{"compound": "Cu2InGaTe4", "space_group": "I-4", "system": "+2.25% biaxial strain in the (110) plane", "method": "DFT-PBEsol", "remark": "without LO-TO splitting", "ω_max(Γ) [cm⁻¹]": 189}
{"compound": "In5N3As2", "space_group": "C2", "method": "DFT-PBEsol", "remark": "without LO-TO splitting", "ω_max(Γ) [cm⁻¹]": 506}
{"compound": "GaAl3N3P", "space_group": "Cm", "method": "PET-MAD-S 1.6 (machine-learned potential)", "remark": "without LO-TO splitting", "ω_max(Γ) [cm⁻¹]": 675}
{"compound": "Sc2InYN4", "space_group": "P2/m", "method": "DFT-r2SCAN", "remark": "without LO-TO splitting", "ω_max(Γ) [cm⁻¹]": 627}
{"compound": "SrSnSeO6", "space_group": "P312", "method": "DFT-r2SCAN", "remark": "without LO-TO splitting", "ω_max(Γ) [cm⁻¹]": 681}
{"compound": "NiAs-type IrSn", "system": "at 1.5 GPa", "method": "DFT-PBEsol", "remark": "without LO-TO splitting", "ω_max(Γ) [cm⁻¹]": 180}
{"compound": "BaSrGe", "space_group": "F-43m", "system": "on the lattice of BaSrSi", "method": "DFT-r2SCAN", "remark": "without LO-TO splitting", "ω_max(Γ) [cm⁻¹]": 117}
{"compound": "Ni2Al", "space_group": "Fd-3m", "method": "DFT-HSE06", "remark": "without LO-TO splitting", "ω_max(Γ) [cm⁻¹]": 434}
{"compound": "CuLa2N2", "space_group": "I4/mmm", "method": "PET-MAD-S 1.6 (machine-learned potential)", "remark": "without LO-TO splitting", "ω_max(Γ) [cm⁻¹]": 524}
{"compound": "InGaAl2N4", "space_group": "I-4", "system": "+3% biaxial strain in the (001) plane", "method": "CHGNet 0.3.0 (machine-learned potential)", "remark": "without LO-TO splitting", "ω_max(Γ) [cm⁻¹]": 586}
{"compound": "CdMg4O5", "space_group": "I-4m2", "system": "+4.5% shear strain between [001] and [100]", "method": "DFT-PBEsol", "remark": "without LO-TO splitting", "ω_max(Γ) [cm⁻¹]": 633}
{"compound": "Li2CdSiSe4", "space_group": "I-4", "method": "DFT-r2SCAN", "remark": "without LO-TO splitting", "ω_max(Γ) [cm⁻¹]": 411}